{"formula": "NbOBrI", "case": "freestanding sheet, strained +3% along both in-plane axes", "xc": "rVV10", "VBM depth below vacuum [eV]": 5.4}